1. monoclinic GaAlO3: SevenNet-l3i5 (machine-learned potential) cell volume per atom 10 Å³/atom
2. CdCl2 [P-4m2], ultrathin sheet, 5 layers: PBE0@PBE (remark: doubtful: the cell may not be fully relaxed) calculated band-gap energy 5.2 eV [measured: bulk CdCl2 (phase not stated): band gap = 6.7 eV (35 K, approximate, onset of interband transition above exciton peak, reflectance)]
3. CdHgS2 [Pmn21], (100) facet, 12.7 Å film: SevenNet-0 (machine-learned potential) surface energy σ 0.2 J m-2
4. Na2ReI6 [R-3]: DFT (PBE) net magnetic moment μ 0.3 μB/atom
5. Co2NiAl [I4/mmm], (100) facet, 5.3 Å film: DFT (PBEsol) net magnetic moment μ 0.8 μB/atom
6. HfO2 [P42/nmc], (100) surface, 8.9 Å film: DFT (PBE) (remark: doubtful: it includes the strain energy of another functional's geometry) surface energy σ 1.4 J m-2
7. Be4SeS3 [P-43m]: DFT (PBE) cell volume per atom 15 Å³/atom
8. 2H ε-GaSe, ultrathin sheet, 2 layers: PBE+D3(BJ) conduction band minimum below the vacuum level 3.9 eV [measured: GaSe (phase not stated): electron affinity = 3.35 eV]
9. quaternary Heusler VFeCoAl, (110) facet, 8.0 Å film: AM05 (remark: doubtful: it includes the strain energy of another functional's geometry) surface energy σ 2.7 J m-2
10. GeSSe [Cc], Ga substituting for Ge, 12.5% Ga: DFT (PBE) (remark: doubtful: the moment doesn't fit the electron count, so bands are partly filled on this k-mesh) total spin magnetic moment of the cell 0.894 Bohr magnetons, highest spin moment of any atom 0.081 Bohr magnetons
11. orthorhombic PtSi, (010) facet, 5.4 Å film: optB88-vdW WF 5.0 eV [measured: PtSi (Pnma): work function = 4.97 eV]
12. RbBe2BO3F2 [R32], neutral Be vacancy, 36-atom cell, from the pure elements: DFT (PBE) E_f 10.0 eV
13. Cu3VSeS3 [R3m]: DFT-LDA (remark: doubtful: it includes the strain energy of another functional's geometry) energy relative to the composition-weighted average of Cu3VSe4 and Cu3VS4 in their P-43m forms -2.984 meV/atom
14. TiNbRu2 [P4/mmm], (110) facet, 8.6 Å film: DFT (PBE) (remark: doubtful: it includes the strain energy of another functional's geometry) surface energy σ 2.3 J m-2
15. Al3InN4 [Cm], (010) surface, 8.0 Å film: r2SCAN meta-GGA surface energy σ 2.0 J m-2
16. Sn4S6TeSe [R3m]: DFT (PBEsol) D_calc 4.888 g cm⁻³, mean NN distance 2.617 Å, unit-cell edge length a 7.593 Å, lattice parameter c 17.84 Å, average nearest-neighbor distance around Se (CN = 3) 2.711 Å, average nearest-neighbor distance around Te (CN = 3) 2.883 Å
17. Zn8S7Se [P3m1], Li substituting for Zn (site 4 of 8), 12.5% Li: DFT (PBE) unit-cell edge length a 3.850 Å, lattice parameter c 25.87 Å, ⟨d⟩ from the doped site to its 4 NNs 2.461 Å, volume change per atom 0.587 %
18. CoSnO3 [R3c]: DFT (PBE) (remark: not the ground state) net magnetic moment μ 0.6 μB/atom
19. WMoS3Se [R3m], neutral Se-site vacancy, 24-atom cell, from the pure elements: DFT (PBEsol) (remark: doubtful: it includes the strain energy of another functional's geometry) E_f 2.8 eV
20. Pt2GeSi [P21/m]: DFT (PBE) unit-cell edge length a 5.733 Å, unit-cell edge length b 3.686 Å, lattice parameter c 6.114 Å, D_calc 12.62 g cm⁻³, mean NN distance 2.459 Å, β (conventional cell) 90.34 degrees
21. Y2Se3, neutral Y-site vacancy in a sheet, 35-atom cell: DFT (PBE) thickness d from the bottommost to the topmost atom 6.457 Å, mean outward displacement of first-shell atoms from the defect site -0.038 Å, largest host-atom relaxation distance 0.137 Å
22. rhombohedral GeTe: SCAN calculated band-gap energy 0.3 eV [measured: optical gap = 0.5 eV]
23. MoWS4 [P-6m2], neutral O in an interstitial position, 24-atom cell, from the pure elements: r2SCAN+D3(BJ) E_f 1.7 eV
24. NaScO2 [I41/amd], Lu substituting for Sc, 1 in 8: PET-OMat-S (machine-learned potential) substitution energy E_sub -0.4 eV